Simulation summary

Compound, Theory, Remark, BDE(0 K) [eV]
the gas-phase dissociation F3NO → NF3 + O, CCSD(T)//ωB97X-D3(BJ), not checked against measurements, 2.80